Simulation summary

r²SCAN predicts that WRh3 in P6_3/mmc has a root-mean-square displacement of W along one axis at 0 K of 0.027 Å and a root-mean-square displacement of Rh along one axis at 0 K of 0.031 Å.
r²SCAN predicts that Zr6C3N2 in C2/m has a root-mean-square displacement of Zr along one axis at 0 K of 0.031 Å, a root-mean-square displacement of C along one axis at 0 K of 0.052 Å and a root-mean-square displacement of N along one axis at 0 K of 0.052 Å.
r2SCAN+U gives Ni3(BO3)2 in Pnnm a root-mean-square displacement of Ni along one axis at 0 K of 0.039 Å, a root-mean-square displacement of B along one axis at 0 K of 0.051 Å and a root-mean-square displacement of O along one axis at 0 K of 0.052 Å.
r2SCAN+rVV10 gives CsBrF in I4/mmm a root-mean-square displacement of Cs along one axis at 0 K of 0.049 Å, a root-mean-square displacement of Br along one axis at 0 K of 0.054 Å and a root-mean-square displacement of F along one axis at 0 K of 0.078 Å.
r²SCAN gives Ti2AlN in R3m a root-mean-square displacement of Ti along one axis at 0 K of 0.037 Å, a root-mean-square displacement of Al along one axis at 0 K of 0.053 Å and a root-mean-square displacement of N along one axis at 0 K of 0.049 Å.
r²SCAN predicts that ThMn2Ge2 in I4/mmm has a root-mean-square displacement of Th along one axis at 0 K of 0.029 Å, a root-mean-square displacement of Mn along one axis at 0 K of 0.044 Å and a root-mean-square displacement of Ge along one axis at 0 K of 0.040 Å.
r2SCAN+U predicts that Ta2VO6 in C2/m has a root-mean-square displacement of Ta along one axis at 0 K of 0.027 Å, a root-mean-square displacement of V along one axis at 0 K of 0.044 Å and a root-mean-square displacement of O along one axis at 0 K of 0.057 Å.
r2SCAN+U gives Ag2NiO2 in R-3m a root-mean-square displacement of Ag along one axis at 0 K of 0.041 Å, a root-mean-square displacement of Ni along one axis at 0 K of 0.038 Å and a root-mean-square displacement of O along one axis at 0 K of 0.065 Å.
r²SCAN gives AgRuO4 in I4_1/a a root-mean-square displacement of Ag along one axis at 0 K of 0.047 Å, a root-mean-square displacement of Ru along one axis at 0 K of 0.040 Å and a root-mean-square displacement of O along one axis at 0 K of 0.067 Å.
r²SCAN predicts that CaCuO2 in Cmmm has a root-mean-square displacement of Ca along one axis at 0 K of 0.048 Å, a root-mean-square displacement of Cu along one axis at 0 K of 0.040 Å and a root-mean-square displacement of O along one axis at 0 K of 0.059 Å.
r²SCAN predicts that TiTa3C4 in Pm-3m has a root-mean-square displacement of Ti along one axis at 0 K of 0.038 Å, a root-mean-square displacement of Ta along one axis at 0 K of 0.026 Å and a root-mean-square displacement of C along one axis at 0 K of 0.049 Å.
r2SCAN+U gives manganese(II) carbonate in P2/c a root-mean-square displacement of Mn along one axis at 0 K of 0.045 Å, a root-mean-square displacement of C along one axis at 0 K of 0.051 Å and a root-mean-square displacement of O along one axis at 0 K of 0.062 Å.
r²SCAN predicts that α-hafnium metal has a root-mean-square displacement of Hf along one axis at 0 K of 0.031 Å.
r²SCAN predicts that Pd2Zn in Pnma has a root-mean-square displacement of Pd along one axis at 0 K of 0.037 Å and a root-mean-square displacement of Zn along one axis at 0 K of 0.043 Å.
r2SCAN+U predicts that CaCrO(AsO4) in C2/c has a root-mean-square displacement of Ca along one axis at 0 K of 0.051 Å, a root-mean-square displacement of Cr along one axis at 0 K of 0.037 Å, a root-mean-square displacement of As along one axis at 0 K of 0.034 Å and a root-mean-square displacement of O along one axis at 0 K of 0.056 Å.
r²SCAN gives Gd5Pb3 in P6_3/mcm a root-mean-square displacement of Gd along one axis at 0 K of 0.038 Å and a root-mean-square displacement of Pb along one axis at 0 K of 0.034 Å.
r²SCAN predicts that caesium dithionate in P6_3mc has a root-mean-square displacement of Cs along one axis at 0 K of 0.052 Å, a root-mean-square displacement of S along one axis at 0 K of 0.054 Å and a root-mean-square displacement of O along one axis at 0 K of 0.077 Å.
r²SCAN predicts that Ba2PtH6 in Cmce has a root-mean-square displacement of Ba along one axis at 0 K of 0.040 Å, a root-mean-square displacement of Pt along one axis at 0 K of 0.039 Å and a root-mean-square displacement of H along one axis at 0 K of 0.148 Å.
r²SCAN predicts that LaGe5 in Immm has a root-mean-square displacement of La along one axis at 0 K of 0.037 Å and a root-mean-square displacement of Ge along one axis at 0 K of 0.048 Å.
r2SCAN+rVV10 predicts that chalcopyrite lithium gallium ditelluride in I-42d has a root-mean-square displacement of Li along one axis at 0 K of 0.095 Å, a root-mean-square displacement of Ga along one axis at 0 K of 0.047 Å and a root-mean-square displacement of Te along one axis at 0 K of 0.044 Å.
r2SCAN+U predicts that AlMoO4 in Cmmm has a root-mean-square displacement of Al along one axis at 0 K of 0.044 Å, a root-mean-square displacement of Mo along one axis at 0 K of 0.031 Å and a root-mean-square displacement of O along one axis at 0 K of 0.051 Å.
r²SCAN predicts that DyMoO4F in P2_1/c has a root-mean-square displacement of Dy along one axis at 0 K of 0.031 Å, a root-mean-square displacement of Mo along one axis at 0 K of 0.034 Å, a root-mean-square displacement of O along one axis at 0 K of 0.061 Å and a root-mean-square displacement of F along one axis at 0 K of 0.063 Å.
r2SCAN+rVV10 gives Ag3InGa2Se6 in I-4 a root-mean-square displacement of Ag along one axis at 0 K of 0.057 Å, a root-mean-square displacement of In along one axis at 0 K of 0.044 Å, a root-mean-square displacement of Ga along one axis at 0 K of 0.046 Å and a root-mean-square displacement of Se along one axis at 0 K of 0.047 Å.
r²SCAN gives AgTa3O8 in Ibam a root-mean-square displacement of Ag along one axis at 0 K of 0.048 Å, a root-mean-square displacement of Ta along one axis at 0 K of 0.027 Å and a root-mean-square displacement of O along one axis at 0 K of 0.055 Å.
r²SCAN gives RbOH·H2O in Cmc2_1 a root-mean-square displacement of Rb along one axis at 0 K of 0.055 Å, a root-mean-square displacement of O along one axis at 0 K of 0.082 Å and a root-mean-square displacement of H along one axis at 0 K of 0.134 Å.
r²SCAN predicts that BYF in P4/mmm has a root-mean-square displacement of Ba along one axis at 0 K of 0.038 Å, a root-mean-square displacement of Y along one axis at 0 K of 0.037 Å and a root-mean-square displacement of F along one axis at 0 K of 0.063 Å.
r²SCAN gives Na3MoO4Cl in P4/nmm a root-mean-square displacement of Na along one axis at 0 K of 0.068 Å, a root-mean-square displacement of Mo along one axis at 0 K of 0.038 Å, a root-mean-square displacement of O along one axis at 0 K of 0.068 Å and a root-mean-square displacement of Cl along one axis at 0 K of 0.060 Å.
r2SCAN+rVV10 predicts that CsErZnSe3 in Cmcm has a root-mean-square displacement of Cs along one axis at 0 K of 0.049 Å, a root-mean-square displacement of Er along one axis at 0 K of 0.036 Å, a root-mean-square displacement of Zn along one axis at 0 K of 0.048 Å and a root-mean-square displacement of Se along one axis at 0 K of 0.043 Å.
r2SCAN+rVV10 gives cesium magnesium tribromide in P6_3/mmc a root-mean-square displacement of Cs along one axis at 0 K of 0.054 Å, a root-mean-square displacement of Mg along one axis at 0 K of 0.062 Å and a root-mean-square displacement of Br along one axis at 0 K of 0.052 Å.
r²SCAN gives NdBi2O4Br in P4/mmm a root-mean-square displacement of Nd along one axis at 0 K of 0.032 Å, a root-mean-square displacement of Bi along one axis at 0 K of 0.030 Å, a root-mean-square displacement of O along one axis at 0 K of 0.056 Å and a root-mean-square displacement of Br along one axis at 0 K of 0.053 Å.
r²SCAN gives ThSi2-type YSi2 in I41/amd a root-mean-square displacement of Y along one axis at 0 K of 0.043 Å and a root-mean-square displacement of Si along one axis at 0 K of 0.054 Å.
r²SCAN gives La2B8O15 in P2/c a root-mean-square displacement of La along one axis at 0 K of 0.033 Å, a root-mean-square displacement of B along one axis at 0 K of 0.048 Å and a root-mean-square displacement of O along one axis at 0 K of 0.050 Å.